Simulation summary

| Crystal | Space group | Case | observed | Functional | Remark | Result |
|---|---|---|---|---|---|---|
| Ba7Bi8O24 | I-4 | - | - | DFT (r2SCAN) | - | mean atomic volume 16.5 A^3/atom |
| O9SnW3 | P6/mmm | - | - | DFT (r2SCAN) | - | polarization contrast in reflectance at 555 nm 67 points |
| Be2Co4GeSi | P4/mmm | - | - | DFT (r2SCAN) | - | total magnetic moment per atom 0.00 μB per atom |
| As2Ga3GeSb | Imm2 | - | - | hybrid DFT (HSE06) | - | calculated band gap 0.66 eV |
| Au3Be4Pd | Im-3m | - | - | DFT (r2SCAN) | - | modulus of rigidity 56 GPa; Young's modulus E 152 GPa |
| Cu3Li2Na3O12Ti4 | C2/m | - | - | r²SCANh, of the electrons alone, at long wavelengths | - | RI 2.229; birefringence magnitude 0.330 |
| O6TaV2 | P1 | - | - | derived from displacements and Berry phases for the dielectric response (r²SCAN+U) | - | mean infrared-active phonon frequency 318 1/cm |
| BrCl3In3 | R3c | (10-14) facet | - | r²SCAN+rVV10 | - | surface energy 0.07 J m-2 |
| Ge4O4S4SiTe2 | I-4 | - | - | r²SCANh | - | mean atomic volume 28.4 A^3/atom |
| fluorite-type CoSi2 | - | - | - | DFT (r2SCAN) | - | root mean square Fermi velocity 7.98 10⁵ m/s; plasma energy along the a direction 6.54 eV; ω_p (E ∥ b) 6.54 eV; c-axis plasma frequency 6.54 eV |
| Sr3SnS | Pnma | - | - | DFT (r2SCAN) | - | formation energy per atom -1.39 eV/atom |
| CsFe8K2Te8 | Cm | - | - | DFT (r2SCAN) | - | B_0 25 GPa |
| BaCdO6Ti2 | Fm-3m | (110) facet | - | DFT (r2SCAN) | perhaps lowered by a distortion | surface energy 0.70 J m-2 |
| O3SnZr | R-3 | - | - | a learned potential, on a structure that the potential relaxed and DFT didn't | - | MLIP-relaxed volume (no DFT relaxation) 17.28 A^3/atom; MLIP formation energy (MLIP-relaxed structure, no DFT relaxation) -2.733 eV/atom; MLIP energy above competing phases (MLIP-relaxed structure, no DFT relaxation) 152 meV/atom |
| ordered Sn1.75Si0.25O | C2 | - | - | DFT (r2SCAN) | - | calculated band gap 0.22 eV |
| Be6O8Si | P-42m | temperature: 300 | - | DFT (r2SCAN) | - | maximum directional lattice thermal conductivity at 300 K from the Boltzmann transport equation with r2SCAN 107.69 W m-1 K-1; isotopically pure average lattice thermal conductivity at 300 K (r2SCAN, BTE) 104.48 W m-1 K-1; relative weight of four-phonon processes in the scattering of heat-conducting phonons at 300 K (r2SCAN Boltzmann transport) 1.9 %; phonon mean-free-path at a normalised accumulated thermal conductivity of 0.5 at 300 K (Peierls–Boltzmann equation, r²SCAN) 101.9 nm; a-axis lattice thermal conductivity at 300 K (r2SCAN, phonon BTE) 100.74 W m-1 K-1; b-axis κ_l at T = 300 K obtained by solving the BTE with the r²SCAN functional 100.74 W m-1 K-1 |
| Ta2CrCo20B6 | Fm-3m | - | - | DFT (r2SCAN) | - | B_0 236 GPa |
| Rb4Sr28Sn11Bi28 | P23 | - | - | r²SCAN+rVV10 | - | B_0 28 GPa |
| Ca13Ir2Zr2 | I4/mmm | - | - | DFT (r2SCAN) | - | mean atomic volume 36.9 A^3/atom |
| LiPt2Cu2 | R-3m | - | - | DFT (r2SCAN) | - | total magnetic moment per atom 0.00 μB per atom |
| AlHf2Si2 | Immm | (011) facet | - | DFT (r2SCAN) | - | surface energy 1.52 J m-2 |
| CCl2V2 | P-3m1 | - | - | DFT (r2SCAN) | - | ρ 4.05 g/cc; decomposition energy (negative if stable) 171 meV/atom; cohesive energy of the solid 5.01 eV/atom; total density of states (TDOS) at E_F 0.29 per eV per atom |
| perovskite CaO3Ti | Pnma | - | refractive index = 2.38 (perovskite, at 589 nm, single value), size of the birefringence = 0.017 (perovskite, at 589 nm) | HSE06, on the structure from r²SCANh, of the electrons alone, at long wavelengths | - | HSE06 refractive index 2.244; birefringence Δn calculated with HSE06 0.008 |
| Ag2CdGeTe4 | I-4 | temperature: 600, bands: hse06, carriers: electrons, doping: 19 | - | strained cells' levels (r²SCAN, without spin-orbit coupling) | - | electron deformation potential 4.9 eV |